Simulation summary

Calculations on cleavage along a (111) plane decorated with H interstitials in Al (Fm-3m) (H coverage of the plane 29.04 atoms nm⁻² or 2 per primitive 1×1 cell, no net cell charge, cleavage through a 2.30 Å interlayer gap) with RPBE on rescaled r2SCAN geometries (remark: not checked against measurements; the guests by themselves already part the crystal) yield a change in unrelaxed cleavage energy per H atom with respect to the pristine crystal of -0.08 eV, an ideal cleavage strength (rigid separation, estimated at the opening where the r2SCAN stress peaks) of 9.06 GPa and a relative change in peak traction compared with the pure crystal, estimated at the r2SCAN peak opening of -16.2 %. With r2SCAN+rVV10 on rescaled PBEsol geometries, we obtain for cleavage along a (0001) plane decorated with H interstitials in Co (P63/mmc) (H areal density 6.37 nm⁻², i.e. 1 per 3 in-plane primitive cells, uncharged cell, interlayer spacing 1.98 Å at the cut) (remark: not checked against measurements) a change in unrelaxed cleavage energy per H atom with respect to the pristine crystal of -0.74 eV, an ideal cleavage strength (rigid separation, estimated at the opening where the PBEsol stress peaks) of 33.3 GPa and a peak traction change Δσ_max/σ_max,0 relative to the pure crystal (estimated at the PBEsol peak opening) of -9.1 %.